Relaxed structures from a DFT study of Si on Hf's site next to Ta on Hf's site in HfZrO4 (Pc); polar orthorhombic phase, Hf and Zr in alternate (001) planes

They can include metastable forms, forms that only their symmetry keeps from distorting, and reference structures, such as a clean host or a free molecule. Many lattices were held, and may come from another functional. Learned potentials proposed many of the starting structures, and made any amorphous part.

A supercell with the defect (22 Hf, 96 O, 1 Si, 1 Ta and 24 Zr atoms, net moment 1 μB), relaxed in HSE06:
144
Lattice="-5.2731 -10.1022 5.0861 -5.25 5.0511 -10.1482 5.2808 -5.0511 -10.1641" pbc="T T T"
Zr -0.15 -1.195 -17.76
O -1.416 -4.85 -16.482
O -1.53 0.136 -16.472
O -0.691 -2.219 -15.958
Hf -2.43 -6.221 -15.227
Hf 0.205 -3.885 -15.22
Hf -2.394 -1.223 -15.121
O -3.796 -5.228 -13.962
O -1.152 -4.905 -13.965
O -3.704 -0.292 -13.865
O -1.117 0.153 -13.95
O -1.9 -7.251 -13.45
O -4.538 -7.911 -13.435
O -4.525 -2.87 -13.436
O 0.758 -2.878 -13.439
O -1.827 -2.252 -13.432
Zr -2.783 -8.917 -12.681
Zr -0.128 -6.264 -12.678
Zr -5.387 -6.236 -12.684
Zr -2.772 -3.888 -12.671
Zr 2.52 -3.874 -12.685
Zr -0.086 -1.203 -12.662
Zr -2.748 1.135 -12.707
O -4.083 -10.264 -11.398
O -1.424 -9.948 -11.41
O -4.03 -5.223 -11.407
O 1.235 -5.241 -11.381
O -1.393 -4.878 -11.409
O 3.866 -4.902 -11.425
O -4.045 -0.158 -11.395
O -1.409 0.167 -11.414
O -3.44 2.268 -11.05
O -3.347 -7.891 -10.881
O -5.98 -7.254 -10.898
O -0.721 -7.271 -10.917
O 1.929 -2.851 -10.908
O -3.325 -2.849 -10.88
O -5.977 -2.184 -10.906
O -0.699 -2.203 -10.871
Hf 2.809 -6.251 -10.154
Hf -5.059 -3.828 -10.158
Hf -2.441 -11.283 -10.132
Hf -5.067 -8.897 -10.124
Hf 0.204 -8.911 -10.138
Hf -2.427 -6.224 -10.133
Hf 0.189 -3.877 -10.143
Hf -2.441 -1.177 -10.136
Hf -5.087 1.17 -10.145
O -3.786 -10.272 -8.868
O -1.164 -9.95 -8.893
O -3.809 -5.225 -8.883
O -1.164 -4.856 -8.887
O 4.07 -4.863 -8.887
O -6.425 -4.849 -8.87
O -3.804 -0.152 -8.882
O -6.448 0.18 -8.882
O -1.176 0.184 -8.894
O 1.456 -5.254 -8.793
O -1.897 -12.308 -8.369
O -4.537 -7.901 -8.37
O 0.705 -7.902 -8.358
O -7.178 -7.256 -8.389
O -1.875 -7.26 -8.402
O 3.373 -7.251 -8.39
O -4.553 -2.831 -8.376
O 0.755 -2.823 -8.42
O -7.188 -2.175 -8.358
O -4.529 2.204 -8.379
O -1.9 -2.175 -8.35
Zr -0.126 -1.17 -7.66
Zr -0.135 -11.279 -7.606
Zr -2.761 -8.887 -7.595
Zr 2.457 -8.892 -7.625
Zr -5.418 -6.237 -7.585
Zr -2.807 -3.864 -7.598
Zr -8.059 -3.835 -7.581
Zr 2.486 -3.841 -7.64
Zr -5.423 -1.172 -7.604
Zr -2.771 1.177 -7.582
Zr -0.197 -6.194 -7.509
O -1.72 -5.163 -6.48
O -4.037 -10.266 -6.31
O 1.22 -10.238 -6.325
O -1.414 -9.928 -6.334
O -9.351 -5.206 -6.323
O -4.182 -5.18 -6.317
O -6.75 -4.89 -6.32
O -4.06 -0.18 -6.32
O -1.412 0.071 -6.32
O 0.839 -4.756 -6.177
O 1.846 -7.763 -5.883
O 1.953 -2.694 -5.866
O -0.73 -12.307 -5.817
O -3.392 -7.854 -5.842
O -6.044 -7.273 -5.809
O -0.754 -7.273 -5.776
O -8.644 -2.825 -5.802
O -3.354 -2.848 -5.796
O -0.638 -2.394 -5.849
O -6.009 -2.21 -5.828
O -3.35 2.197 -5.807
Si 0.551 -3.364 -5.259
Hf 0.164 -13.977 -5.073
Hf -2.448 -11.279 -5.075
Hf -5.076 -8.893 -5.066
Hf 0.168 -8.909 -5.053
Hf -7.764 -6.236 -5.078
Hf -5.132 -3.875 -5.056
Ta -2.466 -6.213 -5.018
Hf -2.451 -1.228 -5.029
O -3.817 -10.273 -3.804
O -1.188 -9.935 -3.811
O -3.908 -5.3 -3.791
O -9.112 -5.229 -3.797
O -6.499 -4.874 -3.803
O -1.315 -4.889 -3.794
O -3.788 -0.193 -3.804
O -1.146 0.138 -3.803
O 0.708 -2.934 -3.645
O -1.909 -12.292 -3.297
O -4.568 -7.935 -3.261
O -7.204 -7.26 -3.308
O -1.93 -7.256 -3.317
O -4.538 -2.872 -3.298
O -1.906 -2.182 -3.256
Zr -0.156 -6.162 -2.618
Zr -2.779 -3.928 -2.584
Zr -2.793 -8.904 -2.523
Zr -5.449 -6.239 -2.531
Zr -0.145 -1.236 -2.535
O -1.389 -9.89 -1.257
O -1.404 -4.855 -1.255
O -4.054 -10.268 -1.248
O -4.052 -5.242 -1.249
O -0.739 -2.211 -0.755
O -3.354 -7.906 -0.713
O -6.018 -7.3 -0.746
O -3.36 -2.858 -0.722
Hf -2.387 -11.173 0.042
Hf -5.085 -8.925 0.019
Hf -2.443 -6.221 -0.006
O -3.81 -10.281 1.289
O -3.822 -5.225 1.275
O -4.568 -7.91 1.793
